Simulation summary

An O atom (neighbours Ga at 1.87 Å (which has 5 O), Ga at 1.88 Å (5 O), In at 2.35 Å (6 O)) in amorphous In-Ga oxide (In:Ga = 3:1) (defect-free, quenched sample 1, 1 eV broadening, energy scale calibrated to ZnO's measured peak) was studied in r2SCAN with half a core hole (remark: not checked against measurements; a learned potential made the glass), where its cross section at the 1st of 4 maxima in the O K-edge NEXAFS spectrum equals 1.06 Mb, its σ$_{peak}$ (O K-edge, 2nd of 4 peaks) equals 0.88 Mb, its maximum cross-section of the 3rd of 4 peaks in the O K-edge absorption spectrum equals 0.80 Mb and its photoabsorption cross-section σ at O K-edge peak 4 of 4 equals 0.64 Mb.